{"compound": "diamond cubic Si", "system": "defect pair of a Pt substitutional and a Se substitutional (Pt_Si–Se_Si), charge 0, spin 1, about C3v symmetry, nucleus: Si with 1 Pt at 2.32 Å and 3 Si at 2.34 to 2.36 Å, 2.32 Å from the atom with the most spin, mean of 3 alike", "method": "PBEsol on HSE06 geometries", "remark": "the ground state is unsure; a mean over unlike nuclei or directions; not a gapped ground state in this method; sensitive to the k-mesh; rough, as it's sensitive to the k-mesh; the isotropic part lacks core polarization", "isotropic ²⁹Si hyperfine coupling a [MHz]": -18.7, "axial ²⁹Si hyperfine coupling b (A∥ = a + 2b) [MHz]": -4.31}
{"compound": "α-cristobalite SiO2 (101) slab, NH2 coverage 4.9 nm⁻²", "system": "etch step (*O)SiF3 + HF(g) + H2O(g) → *OH + H2O(g) + SiF4(g) (HF breaking the last Si-O back bond, with H2O as the proton's relay; once the site has reacted with 2 HF), 1.63 nm² cell", "method": "r2SCAN+rVV10", "remark": "a proton is already shared or passed in the adsorbed state; the surface is metastable, as it has a lower form", "zero-point correction to the co-adsorption energy of both molecules before reaction [eV]": 0.14}
{"compound": "indium zinc oxide (amorphous, 2 In per 1 Zn)", "system": "O atom (bonded to 2 In and 2 Zn; 3.81 Å from the defect) at interstitial H (charge +1; as a hydroxyl; nearest metals Zn at 2.4 Å, In at 2.5 Å, In at 2.6 Å, In at 2.7 Å and Zn at 2.8 Å)", "method": "r2SCAN meta-GGA", "remark": "such values missed their lab check; a learned potential made the glass", "quadrupole coupling C_Q of ¹⁷O [MHz]": 2.42, "field-gradient asymmetry η": 0.73}
{"compound": "indium gallium oxide (amorphous, 2 In per 1 Ga)", "system": "O atom (bonded to 3 In and 1 Ga; 2.90 Å from the defect) at interstitial H (charge -1; as a hydroxyl; nearest metals In at 2.6 Å, In at 2.8 Å, In at 2.8 Å, In at 2.8 Å and Ga at 2.8 Å)", "method": "r2SCAN meta-GGA", "remark": "not checked against measurements; a learned potential made the glass; metals trap two of the electrons, and in HSE06 such forms are almost never as stable as charge +1; includes a lasting rearrangement of the glass; without the cell's charged background, about 0.2 eV higher per unit of positive charge; with the core hole its sign may differ", "initial-state O 1s binding-energy shift (relative to its element's mean in the defect-free film) [eV]": -0.18, "initial-state O 1s binding-energy shift (relative to the same atom without the defect) [eV]": -0.35}